Formula, Symmetry, Theory, D(E) averaged from about 0.4 eV below to about 0.4 eV above EF [states/eV per atom], Near-EF spin polarization [%], Largest atomic spin magnetic moment [μB]
Au6Mn5, Immm, r²SCAN, 0.403, -0.12, 4.106